DFT results

compound  symmetry  system  method  lowest Γ-point phonon frequency excluding acoustic modes (imaginary reported as negative) [1/cm]
MgSiO3  R3c  uniaxial [1-100] strain of -1.6%  MACE-MPA-0 (machine-learned potential)  264.6